DFT results

TaReO6(10-1) slab (space group P21) by r2SCAN meta-GGA (remark: perhaps lowered by a distortion) -> γ_surf 0.7 J m⁻²
Li8Co7IrC32O32(110) slab (space group P-43m), no spin by r2SCAN meta-GGA -> γ_surf 0.2 J m⁻²
Dy31SbO48 (space group R3), (0001) surface by r2SCAN meta-GGA -> γ_surf 1.1 J m⁻²
AgAl3(10-10) slab (space group P63/mmc) by r2SCAN+rVV10 -> γ_surf 0.7 J m⁻²
Hf23TiO24N16(001) slab (space group Pmm2) by r2SCAN meta-GGA -> γ_surf 1.3 J m⁻²
Hf2Pb2C(0001) slab (space group R-3m) by vdW-DF-cx -> γ_surf 0.4 J m⁻²
BaV2O6 (space group C222), (001) surface by r2SCAN meta-GGA (remark: may be polar) -> γ_surf 1.7 J m⁻²
SrGd2HfO6(110) slab (space group Cmc21) by r2SCAN meta-GGA -> γ_surf 0.7 J m⁻²